Calculated properties

Compound  Case  Method  Remark  Result
wurtzite GaN co-doped with Be (8.33% of cation sites) and Zr (8.33% of cation sites)  stress-free, one quasi-random Ga40Be4Zr4N48 cell, single domain  DFT-HSE06  not checked against measurements  stress-form piezoelectric constant (e33) 1.03 C/m2; stress-form piezoelectric constant (e31) -0.42 C/m2; stress-form piezoelectric constant (e15) -0.26 C/m2; clamped-film piezoelectric coefficient e31,f -0.74 C/m2
orthorhombic Pca2_1 ZrO₂ with Al and Ti on 12.5% and 6.25% of the cation sites and compensating V_O on 3.12% of the O sites  stress-free, one quasi-random Zr26Al4Ti2O62 cell, single domain, axis 1 the long one and 3 along the polarization as counted from fluorite  DFT-r2SCAN  not checked against measurements  stress-form piezoelectric constant (e33) -1.81 C/m2; stress-form piezoelectric constant (e31) -1.69 C/m2; stress-form piezoelectric constant (e32) -1.35 C/m2; stress-form piezoelectric constant (e15) -0.30 C/m2; stress-form piezoelectric constant (e24) 0.37 C/m2